Compound, Symmetry, Case, Theory, Result
(100) Ti2Ga5 surface, P4/mbm, film 4.5 angstroms in thickness, v2-sregTM, density of states within about 0.2 eV of the Fermi level 1.247 states/eV per atom
(100) Ba4LaO5 surface, I4, film 17.1 angstroms in thickness, DFT-HSE06, density of states within about 0.2 eV of the Fermi level 0.206 states/eV per atom
(101) Ta2Ru surface, P4/mmm, film 12.1 angstroms in thickness, DFT (LDA), density of states within about 0.2 eV of the Fermi level 0.989 states/eV per atom
ZrTiN, Pmmn, "(010) surface, 10.3 Å film", r2SCAN+SOC, density of states within about 0.2 eV of the Fermi level 0.702 states/eV per atom
(110) Mg3IrAu2 surface, P4/mmm, film 4.4 angstroms in thickness, HSE03, density of states within about 0.2 eV of the Fermi level 0.485 states/eV per atom
Ru2Co5, -, "film with its surfaces parallel to the (0001) planes, approximately 14 Å thick, {111} in cubic notation, with iridium replacing the outermost ruthenium", DFT-HSE06, density of states within about 0.2 eV of the Fermi level 0.282 states/eV per atom; spin polarisation near the Fermi level -8.75 %; largest spin moment on one atom 2.201 μB
Hf2AlN, R-3m, -, DFT-r2SCAN, density of states within about 0.2 eV of the Fermi level 0.327 states/eV per atom; mean Fermi velocity 5.416 10⁵ m/s
(11-20) TaNb3C2N2 surface, P-6m2, film 4.5 angstroms in thickness, r2SCAN+SOC, density of states within about 0.2 eV of the Fermi level 0.658 states/eV per atom
(001) rocksalt tantalum monocarbide surface, -, film 4.4 angstroms in thickness, DFT-r2SCAN, density of states within about 0.2 eV of the Fermi level 0.334 states/eV per atom
La2SbSe, R-3m, -, DFT-HSE06, density of states within about 0.2 eV of the Fermi level 0.350 states/eV per atom; mean Fermi velocity 7.132 10⁵ m/s
(110) NbNiAl2 surface, P4/mmm, film 6.0 angstroms in thickness, BLYP, density of states within about 0.2 eV of the Fermi level 0.678 states/eV per atom
HfIrIn, P-62m, "(10-10) surface, 22.1 Å film", vdW-DF3-opt1, density of states within about 0.2 eV of the Fermi level 0.535 states/eV per atom